Calculated properties

## Ge, substitutional platinum, net spin moment: 0 μB for charge 0, 1 μB for charge -1
r2SCAN results
remark: the spin is unsure; such energies were too low in their lab check
E_abs for electron photoemission to the conduction band from q = -1 (vertical): 0.13 eV
Eem for hole capture at q = -1 (vertical, if radiative): 0.32 eV
vertical optical transition energy for hole ionization at q = 0: 0.41 eV

## reaction 3/2 [RhCl(PF3)2]2(g) + 11/2 SiH4(g) → Rh3Si4(s) + 6 PF3(g) + 3/2 SiCl2(g) + 11 H2(g)
CCSD(T) with measured sublimation enthalpies and rev-vdW-DF2's formation energy of the solid results
ΔHr at 298 K: -3.28 eV

## amorphous In-Ga-Zn oxide (In:Ga:Zn = 5:1:3), O atom (bonded to 3 In; 3.06 Å from the defect) at interstitial H (charge +1; as a hydroxyl; nearest metals In at 2.5 Å, In at 2.5 Å, In at 3.0 Å, In at 3.0 Å and In at 3.0 Å)
r2SCAN results
remark: such values missed their lab check; a learned potential made the glass
C_Q(¹⁷O): 6.32 MHz
EFG tensor asymmetry: 0.50

## cluster of 4 Rh atoms on pristine, unpassivated wurtzite ZnO(10-10), lowest-energy structure found, unreacted with the surface
r2SCAN+rVV10 results
remark: this method missed its lab check; its magnetic state differs between methods
island binding energy per atom with respect to well-separated adatoms (> 0 if bound): 1.27 eV
dissociation energy for loss of one atom as an isolated adatom: 1.58 eV
ΔE per atom relative to bulk metal: 2.17 eV
average binding energy per atom of the supported cluster, free-atom reference (positive = bound): 3.61 eV

## gaseous AlBr3(PMe3), name: tribromo(trimethylphosphine)aluminium
ωB97M-V//ωB97X-D3(BJ) results
Al 3s weight in the excess-electron MO of the relaxed anion: 39 %
Br 4p weight in the excess-electron MO of the relaxed anion: 31 %
Al 3p weight in the excess-electron MO of the relaxed anion: 22 %
portion of the geometry-optimised anion's extra-electron orbital falling outside the shells occupied in the free atoms: 5 %
root-mean-square (RMS) radius of the orbital occupied by the extra electron in the geometry-optimized anion: 2.4 Å

## gaseous CO, name: carbon monoxide
ωB97M-V//ωB97X-D3(BJ) results
energy change of the cation on relaxation from the neutral geometry: -0.02 eV

## A15 Mo3Al
RPBE results
remark: not checked against measurements
total Fermi surface area, summed over both spins: 20.9 Å⁻²
Fermi velocity averaged over the Fermi surface: 4.80 ×10⁵ m/s
Fermi-level DOS per atom: 0.459 states/(eV atom)

## the reaction Al(N(CH3)2)2(dmap)* → Al(N(CH3)2)(dmap)* + N(CH3)2* on Al/Ni-terminated NiAl(110), dmap: 1-dimethylamino-2-propoxide
r2SCAN+rVV10//rev-vdW-DF2 results
remark: the same calculation in rev-vdW-DF2 missed its lab check
activation energy (Ea) relative to the adsorbed reactant state: 0.48 eV
apparent activation energy relative to the gas-phase reactant: -2.19 eV

## a 5-atom Ta cluster on TiN(111), with a full layer of O in the places of the next N, lowest heaped or upright form
r2SCAN+rVV10 results
remark: an idealized termination
shortest Ta-Ta internuclear distance in the cluster: 2.55 Å
shortest bond length to surface O: 2.00 Å
cluster net charge from Bader analysis: 3.30 e
cluster-projected net spin moment, Hirshfeld scheme: 1.1 μ_B
cluster adhesion energy referenced to the unrelaxed gas-phase cluster in its supported shape (positive means bound): 9.97 eV

## Cu5Zn8 (I-43m, cubic)
rev-vdW-DF2 results
remark: not checked against measurements
heat of formation at 298 K from harmonic phonons: -0.105 eV per atom

## Hf0.5Zr0.5O2:Ce (Pca2₁, Ce on 6.25% of cation sites), (111) film, in-plane biaxial strain -3%, a single quasi-random Hf15Zr15Ce2O64 configuration, best (lowest) unconstrained path found for reversing P in 32 f.u.
r2SCAN+rVV10 results
remark: not checked against measurements; the path passes a structure below both polar states
polarization reversal barrier: 10.0 meV per formula unit

## SiBCN glass (H atomic fraction 8%, model stoichiometry Si28B24N54C8H10), one CH4 molecule, energetically preferred site in one glass model, centered 3.09 Å from the nearest atom of the unperturbed network, closest approach H–H at 2.58 Å, guest at rest
r2SCAN+rVV10 results
remark: the glass is a bond-switching model; for the intact gas, which may also react with the glass
guest harm. vib. freq. (highest, glass fixed): 3110 cm^-1
harmonic vibrational frequency of the guest's 2nd highest mode with the glass atoms frozen: 3110 cm^-1
3rd highest harmonic vibrational wavenumber of the guest in the rigid glass: 3100 cm^-1
4th highest harmonic eigenfrequency of the guest with the glass immobilised: 2980 cm^-1
5th highest harmonic eigenfrequency of the guest with the glass immobilised: 1540 cm^-1
6th highest harmonic eigenfrequency of the guest with the glass immobilised: 1540 cm^-1

## the reaction cyclo[CH(CH3)CH2CH2CH2CH2]* → cyclo[C(CH3)CH2CH2CH2CH2]* + H* on Ir(111)
r2SCAN+rVV10//rev-vdW-DF2 results
remark: the same calculation in rev-vdW-DF2 missed its lab check
activation energy (Ea) relative to the adsorbed reactant state: 0.73 eV
apparent activation energy relative to the gas-phase reactant: -0.27 eV

## clean Rh(111), Co atom (in C10H10Co2O4; bonded to 4 C and H, and to 2 Rh of the surface) of reacted dicobalt hexacarbonyl tert-butylacetylene (split into C10H10Co2O4 (on Rh) and 2 × CO (on Rh)), adsorbed at a surface density of 1.01 × 10¹⁴ per cm²
r2SCAN ΔSCF on r2SCAN+rVV10 geometries results
remark: its lab check passed, but had no case like this; its calibration, in a metal, may not carry over; other products may be lower; less sure for a transition metal in a compound
BE(Co 2p3/2) relative to the Fermi edge with single-line experimental calibration: 778.89 eV

## aqueous-phase reaction of HF2⁻ with Ge(GeH3)F2-GeH3 (Ge cluster model) that breaks the Ge-Ge bond, associative pathway, 3 additional explicit waters, etchant concentration 1 mol/L
r2SCAN-D4/SMD//B3LYP-D4 results
remark: this method missed its lab check; the change with temperature is unreliable; the vibrations don't confirm a saddle; B3LYP-D4 and ωB97M-V disagree, so the saddle may be misplaced; ωB97M-V's barriers for Ge and SiGe are far above those from measured etch rates
log10 k (Eyring, per bond, k in s⁻¹, 80 °C, 1 M etchant): -7.2

## second intermediate in the aqueous cleavage of the Si-Si bond of Si(SiH3)2F-SiH3 (a cluster model of silicon) by OH⁻, 3 further explicit waters, etchant at 1 mol/L, associative path; at this point: with the bond broken and a new group on the center
B3LYP-D4/C-PCM results
silicon–silicon separation along the bond to the leaving group: 4.085 Å
Si–O bond distance (new bond): 1.642 Å
angle θ between the newly formed bond and the bond to the leaving group (LG): 47 deg

## normal Ge-Ge bond near the interface between nitrided GeO2 and Ge(001), 1.1 Å into the Ge from interface 2, total charge 0, reaction: among the atoms of Ge-Ge + HF, a step that breaks Ge-Ge and F-H and forms Ge-H, Ge-H and Ge-F
RPBE results
remark: one path at one site in one model; a more direct path may be much lower; not checked against measurements
relative energy of the transition state (zero: separated neutral site and HF gas molecule): 2.21 eV

## adsorbate-free (-111) face of monoclinic-phase HfO2, band of the Hf-Cl stretch of Cl bonded to Hf (one mode per cell) at the reacting site after the step HfCl4 → HfCl3* + Cl*, cell area 1.3 nm²
rev-vdW-DF2 results
remark: not checked against measurements; the product may have lower forms
IIR per cell (E ⊥ surface): 30 km/mol

## PtIn2 (Fm-3m), r2SCAN structure
HSE06 results
G/A (ballistic) across (001): 0.805 ×10¹⁵ S/m²
G/A (ballistic) across (110): 0.771 ×10¹⁵ S/m²
G/A (ballistic) across (111): 0.812 ×10¹⁵ S/m²

## elementary step CH3CH2C(C)(O)CHCC* + * → CH3CH2C(C)O* + CHCC* on Ru(10-15)
RPBE//rev-vdW-DF2 results
remark: not checked against measurements
reaction energy with each species adsorbed separately: -0.51 eV

## antiperovskite La3InC, r2SCAN-relaxed structure
r2SCAN with spin–orbit coupling results
Fermi velocity averaged over the Fermi surface: 3.11 ×10⁵ m/s

## isolated system of one neutral nitrogen atom and one neutral ruthenium atom, lowest-lying state found, measured from the free-atom dissociation limit
scalar-relativistic PBE0 results
remark: not checked against measurements
interatomic potential at 1 Å: 26.93 eV
interatomic potential at 1.1 Å: 11.89 eV
interatomic potential at 1.2 Å: 3.386 eV
interatomic potential at 1.3 Å: -1.273 eV
interatomic potential at 1.4 Å: -3.574 eV

## near-interface oxygen vacancy in a-HfO2/a-InGaZn4O7, 1.8 Å into the amorphous HfO2 from interface 2, total charge +1, reaction: H in the O vacancy → the vacancy + H on a nearby anion
HISS results
remark: one path at one site in one model; the products have a lower arrangement; not checked against measurements
reaction energy (negative = exothermic): -0.35 eV

## atomic H adsorbed on fluorinated rutile TiO2(110), with 5.2 terminal F and 5.2 bridging F per nm², adsorbate surface density 0.87 × 10¹⁸ m⁻²
r2SCAN+rVV10 results
remark: not checked against measurements; a self-trapped state could be lower; the gap nearly closes, so it's sensitive to the cell and method; depends on the slab's thickness; the surface is metastable, as it has a lower form
adsorption energy, negative when adsorption is favourable: -2.83 eV
binding energy relative to ½ H2 (negative = more stable than ½ H2): -0.49 eV